Formula	Case	Method	Remark	Adsorbate net charge from Bader charge analysis [e]	ΔΦ_ads [eV]	ω_max of the adsorbate (harmonic) [cm⁻¹]
F adatom on Mo(110) precovered with 11.6 C atoms per nm²	surface cell area 1.12 nm²	rev-vdW-DF2	the surface itself rearranges; the layer rearranges into a lower form than its reference; the search may have missed a lower arrangement of the layer; may include a further rebuilding of the surface	-0.61	0.47	577